First-principles data

When MoF6 adsorbed on a full inhibitor layer of (dimethylamino)trimethylsilane (bound by SiMe3(NMe2) → SiC5H14N* + ½ H2; 2.0 per nm²) on bare W(110) (1.48 nm² cell) is calculated with transition-state theory on rev-vdW-DF2//r2SCAN+rVV10 (remark: not checked against measurements; with estimated vibrations), the Arrhenius parameter Ea of molecular desorption at 400 °C is 1.71 eV, the log10 k_des (k_des in s⁻¹) for desorption of the intact molecule at 250 °C is 0.0, the log10 k_des (k_des in s⁻¹) for desorption of the intact molecule at 400 °C is 3.8 and the log10 k_des (k_des in s⁻¹) for desorption of the intact molecule at 550 °C is 6.1.
When (1-ethyl-1,4-cyclohexadiene)(ethylbenzene)ruthenium adsorbed on TiN(111) with a full monolayer of O at the next-layer N lattice sites and 1/3 ML H bonded to O (0.93 nm² cell) is calculated with transition-state theory on optB88-vdW//r2SCAN+rVV10 (remark: not checked against measurements; crowded by its periodic images), the Arrhenius parameter Ea of molecular desorption at 250 °C is 1.49 eV, the log10 k_des (k_des in s⁻¹) for desorption of the intact molecule at 150 °C is 0.7, the log10 k_des (k_des in s⁻¹) for desorption of the intact molecule at 250 °C is 4.2, the log10 k_des (k_des in s⁻¹) for desorption of the intact molecule at 350 °C is 6.5 and the log10 k_des (k_des in s⁻¹) for desorption of the intact molecule at 450 °C is 8.1.
We ran transition-state theory on rev-vdW-DF2//r2SCAN+rVV10 on HfCl4 adsorbed on a full inhibitor layer of acetone (bound by acetone → C3H5O* + ½ H2; 4.4 per nm²) on bare Ru(0001) surface (1.57 nm² cell) (remark: not checked against measurements; it binds more strongly between the inhibitors; rates may be too high at low temperature; the inhibitors move aside, over an unknown barrier; with estimated vibrations) and found that its Arrhenius parameter Ea of molecular desorption at 250 °C is 0.49 eV, its log10 k_des (k_des in s⁻¹) for desorption of the intact molecule at 150 °C is 11.8 and its log10 k_des (k_des in s⁻¹) for desorption of the intact molecule at 250 °C is 12.9.
When MoF6 adsorbed on a full inhibitor layer of (dimethylamino)trimethylsilane (bound by SiMe3(NMe2) → SiC5H14N* + ½ H2; 2.0 per nm²), less one molecule per cell, on bare Mo(110) surface (1.54 nm² cell) is calculated with transition-state theory on rev-vdW-DF2//r2SCAN+rVV10 (remark: not checked against measurements; with estimated vibrations), the Arrhenius parameter Ea of molecular desorption at 400 °C is 3.05 eV, the log10 k_des (k_des in s⁻¹) for desorption of the intact molecule at 250 °C is -13.2, the log10 k_des (k_des in s⁻¹) for desorption of the intact molecule at 400 °C is -6.6 and the log10 k_des (k_des in s⁻¹) for desorption of the intact molecule at 550 °C is -2.5.
We ran transition-state theory on rev-vdW-DF2//r2SCAN+rVV10 on MoCl5 adsorbed on a full inhibitor layer of butylphosphonic acid (bound by BuPO3H2 → PC4H10O3* + ½ H2; 4.8 per nm²), less one molecule per cell, on bare Pt(111) (1.67 nm² cell) (remark: not checked against measurements; the reference layer relaxed to a lower form; with estimated vibrations) and found that its Arrhenius parameter Ea of molecular desorption at 400 °C is 1.28 eV, its log10 k_des (k_des in s⁻¹) for desorption of the intact molecule at 250 °C is 5.8, its log10 k_des (k_des in s⁻¹) for desorption of the intact molecule at 400 °C is 8.6 and its log10 k_des (k_des in s⁻¹) for desorption of the intact molecule at 550 °C is 10.3.
We ran transition-state theory on rev-vdW-DF2//r2SCAN+rVV10 on tricarbonyl(trimethylenemethane)ruthenium adsorbed on a full inhibitor layer of (dimethylamino)trimethylsilane (bound by SiMe3(NMe2) → SiC5H14N* + ½ H2; 2.0 per nm²), less one molecule per cell, on bare Rh(111) surface (0.99 nm² cell) (remark: not checked against measurements; crowded by its periodic images; its electronic state is in doubt; r2SCAN+rVV10's magnetism here may be an artefact; the inhibitors move aside, over an unknown barrier; with estimated vibrations) and found that its Arrhenius parameter Ea of molecular desorption at 250 °C is 2.94 eV, its log10 k_des (k_des in s⁻¹) for desorption of the intact molecule at 150 °C is -15.7, its log10 k_des (k_des in s⁻¹) for desorption of the intact molecule at 250 °C is -9.0 and its log10 k_des (k_des in s⁻¹) for desorption of the intact molecule at 350 °C is -4.5.
When H2 adsorbed on amorphous HfO2 with 6.7 OH per nm², carrying the product of O-H* + MoO2Br2 → O-MoO2Br* + HBr (1.19 nm² cell) is calculated with transition-state theory on HSE06-D3(BJ)//r2SCAN+rVV10 (remark: not checked against measurements; one patch of a glass that a learned potential made), the Arrhenius parameter Ea of molecular desorption at 250 °C is 0.06 eV, the log10 k_des (k_des in s⁻¹) for desorption of the intact molecule at 150 °C is 12.3, the log10 k_des (k_des in s⁻¹) for desorption of the intact molecule at 250 °C is 12.5, the log10 k_des (k_des in s⁻¹) for desorption of the intact molecule at 350 °C is 12.6 and the log10 k_des (k_des in s⁻¹) for desorption of the intact molecule at 450 °C is 12.6.
We ran transition-state theory on r2SCAN+rVV10 on tetrakis(ethylmethylamido)hafnium adsorbed on native-oxide model for ruthenium consisting of a disordered RuO2 layer on Ru(0001) with 3.8 OH per square nanometre (1.57 nm² cell) (remark: not checked against measurements; a lower, reacted state exists; includes a change of the surface's moments; includes a rearrangement of the surface; one patch of a glass that a learned potential made) and found that its Arrhenius parameter Ea of molecular desorption at 250 °C is 2.96 eV, its log10 of the prefactor of molecular desorption in s⁻¹ at 250 °C is 22.2, its log10 k_des (k_des in s⁻¹) for desorption of the intact molecule at 150 °C is -13.0, its log10 k_des (k_des in s⁻¹) for desorption of the intact molecule at 250 °C is -6.3, its log10 k_des (k_des in s⁻¹) for desorption of the intact molecule at 350 °C is -1.7 and its log10 k_des (k_des in s⁻¹) for desorption of the intact molecule at 450 °C is 1.6.
We ran transition-state theory on rev-vdW-DF2//r2SCAN+rVV10 on HCl adsorbed on a full inhibitor layer of acetic acid (bound by AcOH + OH* → C2H3O2* + H2O; 0.7 per nm²) on SiOCH model surface of methylated a-SiO2 (2.8 Si-CH3/nm², 1.4 OH/nm²) (1.45 nm² cell) (remark: r2SCAN+rVV10 missed its lab check on layers' densities and losses; one patch of a glass that a learned potential made; the slab may have a lower form) and found that its Arrhenius parameter Ea of molecular desorption at 250 °C is 0.27 eV, its log10 k_des (k_des in s⁻¹) for desorption of the intact molecule at 150 °C is 11.4, its log10 k_des (k_des in s⁻¹) for desorption of the intact molecule at 250 °C is 12.0, its log10 k_des (k_des in s⁻¹) for desorption of the intact molecule at 350 °C is 12.4 and its log10 k_des (k_des in s⁻¹) for desorption of the intact molecule at 450 °C is 12.7.
When H2O adsorbed on a full inhibitor layer of acetylacetone (enol) (bound by Hacac + OH* → C5H7O2* + H2O; 3.6 per nm²) on amorphous Al2O3 with 7.2 OH per 100 Å² of surface (1.11 nm² cell) is calculated with transition-state theory on rev-vdW-DF2//r2SCAN+rVV10 (remark: r2SCAN+rVV10 missed its lab check on layers' densities and losses; one patch of a glass that a learned potential made; the slab has a lower form), the Arrhenius parameter Ea of molecular desorption at 250 °C is 0.70 eV, the log10 k_des (k_des in s⁻¹) for desorption of the intact molecule at 150 °C is 7.9, the log10 k_des (k_des in s⁻¹) for desorption of the intact molecule at 250 °C is 9.5, the log10 k_des (k_des in s⁻¹) for desorption of the intact molecule at 350 °C is 10.5 and the log10 k_des (k_des in s⁻¹) for desorption of the intact molecule at 450 °C is 11.3.
When MoF6 adsorbed on β-Si3N4(0001) (surface groups per nm²: 6.0 Si-H, 6.0 NH) (1.50 nm² cell) is calculated with transition-state theory on r2SCAN+rVV10 (remark: not checked against measurements; includes a rearrangement of the surface; the adsorbed molecule has a nearly broken bond), the Arrhenius parameter Ea of molecular desorption at 250 °C is 1.72 eV, the log10 of the prefactor of molecular desorption in s⁻¹ at 250 °C is 15.6, the log10 k_des (k_des in s⁻¹) for desorption of the intact molecule at 150 °C is -4.9, the log10 k_des (k_des in s⁻¹) for desorption of the intact molecule at 250 °C is -1.0, the log10 k_des (k_des in s⁻¹) for desorption of the intact molecule at 350 °C is 1.7 and the log10 k_des (k_des in s⁻¹) for desorption of the intact molecule at 450 °C is 3.5.
We ran transition-state theory on rev-vdW-DF2//r2SCAN+rVV10 on (2,4-dimethylpentadienyl)(ethylcyclopentadienyl)ruthenium adsorbed on a full inhibitor layer of 3-hexyne (bound by hexyne → C6H9* + ½ H2; 2.7 per nm²), less one molecule per cell, on bare Cu(111) surface (1.48 nm² cell) (remark: not checked against measurements; with estimated vibrations) and found that its Arrhenius parameter Ea of molecular desorption at 250 °C is 0.71 eV, its log10 k_des (k_des in s⁻¹) for desorption of the intact molecule at 150 °C is 10.5 and its log10 k_des (k_des in s⁻¹) for desorption of the intact molecule at 250 °C is 12.1.
When MoF6 adsorbed on hydroxylated hexagonal La2O3(0001), with 10.0 OH per nm² (1.20 nm² cell) is calculated with transition-state theory on r2SCAN+rVV10 (remark: not checked against measurements; includes a surface proton's move; the slab has a lower form; the surface has many forms, and lower ones may exist), the Arrhenius parameter Ea of molecular desorption at 250 °C is 3.47 eV, the log10 of the prefactor of molecular desorption in s⁻¹ at 250 °C is 18.8, the log10 k_des (k_des in s⁻¹) for desorption of the intact molecule at 150 °C is -22.5, the log10 k_des (k_des in s⁻¹) for desorption of the intact molecule at 250 °C is -14.6, the log10 k_des (k_des in s⁻¹) for desorption of the intact molecule at 350 °C is -9.3 and the log10 k_des (k_des in s⁻¹) for desorption of the intact molecule at 450 °C is -5.4.
When MoCl5 adsorbed on a full inhibitor layer of trimethoxy(propyl)silane (bound by Si(nPr)(OMe)3 + H* → SiC5H13O2* + CH4O; 2.0 per nm²), less one molecule per cell, on amorphous WO3 with an OH density of 4.1 nm⁻², as a model of native W oxide (1.46 nm² cell) is calculated with transition-state theory on rev-vdW-DF2//r2SCAN+rVV10 (remark: not checked against measurements; one patch of a glass that a learned potential made; with estimated vibrations), the Arrhenius parameter Ea of molecular desorption at 400 °C is 0.75 eV, the log10 k_des (k_des in s⁻¹) for desorption of the intact molecule at 250 °C is 10.0, the log10 k_des (k_des in s⁻¹) for desorption of the intact molecule at 400 °C is 11.6 and the log10 k_des (k_des in s⁻¹) for desorption of the intact molecule at 550 °C is 12.6.
We ran transition-state theory on optB88-vdW//r2SCAN+rVV10 on H2 adsorbed on amorphous MoO3 with 4.1 OH per nm² (a model of molybdenum's native oxide), carrying the product of O-H* + Ru(EtCp)(dmpd) → O-Ru(EtCp)* + Hdmpd (1.46 nm² cell) (remark: not checked against measurements; one patch of a glass that a learned potential made; the precursor's own reaction is doubtful) and found that its Arrhenius parameter Ea of molecular desorption at 250 °C is 0.05 eV, its log10 k_des (k_des in s⁻¹) for desorption of the intact molecule at 150 °C is 11.9, its log10 k_des (k_des in s⁻¹) for desorption of the intact molecule at 250 °C is 12.0, its log10 k_des (k_des in s⁻¹) for desorption of the intact molecule at 350 °C is 12.1 and its log10 k_des (k_des in s⁻¹) for desorption of the intact molecule at 450 °C is 12.1.
When MoOCl4 adsorbed on Si(100)-(2×1), with one OH and one H on each dimer, and every OH on the same side of the row (1.18 nm² cell) is calculated with transition-state theory on rev-vdW-DF2//r2SCAN+rVV10 (remark: not checked against measurements; an electron probably moves on adsorption), the Arrhenius parameter Ea of molecular desorption at 250 °C is 1.02 eV, the log10 k_des (k_des in s⁻¹) for desorption of the intact molecule at 150 °C is 4.8, the log10 k_des (k_des in s⁻¹) for desorption of the intact molecule at 250 °C is 7.2, the log10 k_des (k_des in s⁻¹) for desorption of the intact molecule at 350 °C is 8.7 and the log10 k_des (k_des in s⁻¹) for desorption of the intact molecule at 450 °C is 9.8.